r2SCAN0 gives orthorhombic Cs₃Li₂F₅ (space group #38) a net spin moment of 0.00 Bohr magnetons per atom. PBE predicts that Hf(TeO3)2 (space group P-3) has a net spin moment of 0.00 Bohr magnetons per atom.